Computed values

## triclinic C14H23NO2 (P-1)
r²SCAN results
r2SCAN gap without the coupling: 4.95 eV

## triclinic Mg5Al(OH)13·4H2O (P1)
r²SCAN results
r2SCAN gap without the coupling: 3.92 eV

## triclinic AgScCr2O8·2H2O (P-1)
r²SCAN results
r2SCAN gap without the coupling: 1.70 eV

## YAlSe3 (Pm)
r²SCAN results
r2SCAN gap without the coupling: 1.95 eV

## tetragonal LiAgGa2Te4 (I-4)
r²SCAN results
r2SCAN gap without the coupling: 1.56 eV

## tetragonal Sr2SiO3Cl2 (I4/m)
r²SCAN results
r2SCAN gap without the coupling: 5.88 eV

## monoclinic KTl3F6 (P21/c)
r²SCAN results
r2SCAN gap without the coupling: 3.47 eV

## Ca2AgScTe4 (P2/m)
r²SCAN results
r2SCAN gap without the coupling: 0.39 eV

## monoclinic Ge(BF4)2 (C2)
r²SCAN results
r2SCAN gap without the coupling: 6.26 eV

## Cu2ZrTe2S (C2/m)
r²SCAN results
r2SCAN gap without the coupling: 0.38 eV

## cubic Rb3AsO3 (P213)
r²SCAN results
r2SCAN gap without the coupling: 3.84 eV

## monoclinic Y2O(CN2)2 (C2/c)
r²SCAN results
r2SCAN gap without the coupling: 3.91 eV

## monoclinic C20H32O6 (C2)
r²SCAN results
r2SCAN gap without the coupling: 4.53 eV

## rhombohedral ordered Ba0.8Ca0.2Se (R-3m)
r²SCAN results
r2SCAN gap without the coupling: 2.27 eV

## monoclinic Ag2PtCl2F4 (C2/m)
r²SCAN results
r2SCAN gap without the coupling: 1.38 eV

## B4TeO8 (C2/c)
r²SCAN results
r2SCAN gap without the coupling: 4.54 eV

## rhombohedral MgZr(SO4)3 (R3c)
r²SCAN results
r2SCAN gap without the coupling: 4.77 eV

## Tl2B12H12 (Fm-3)
r²SCAN results
r2SCAN gap without the coupling: 4.82 eV

## Sr2(CN2)ICl (Cm)
r²SCAN results
r2SCAN gap without the coupling: 4.60 eV

## monoclinic Ca2ZnWO6 (C2/m)
r²SCAN results
r2SCAN gap without the coupling: 3.34 eV

## triclinic C23H16S (P-1)
r²SCAN results
r2SCAN gap without the coupling: 2.45 eV

## hexagonal Rb3Ta3O6(BO3)2 (P-62m)
r²SCAN results
r2SCAN gap without the coupling: 3.18 eV

## triclinic C12H19Cl3N2O (P1)
r²SCAN results
r2SCAN gap without the coupling: 3.83 eV

## rhombohedral Cu3NbTe3S (R3m)
r²SCAN results
r2SCAN gap without the coupling: 1.02 eV